Simulation summary

r2SCAN+U gives Bi2NiO6 in P42/mnm a volume of 12.6 Å³ per atom.
r2SCAN with HSE06 band edges gives Er vacancy in KErO2 in R-3m (in the growth that favours it most) a formation energy with Fermi level in mid gap of 1.04 eV.
DFT-r2SCAN predicts that a random alloy of Y₀.₆₂₅Sc₀.₃₇₅VO₄ in I4₁/amd has a mixing energy of 9.3 meV/atom, an interaction parameter of 0.238 eV per shared site, a density of 4.08 g/cm³ and a volume above Vegard's law of 0.1 %.
DFT-r2SCAN predicts that a random alloy of Pd2Si0.238As0.762 in P-62m has a mean nearest neighbour distances (Pd–Si) of 2.54 Å and a mean nearest neighbour distances (Pd–As) of 2.64 Å.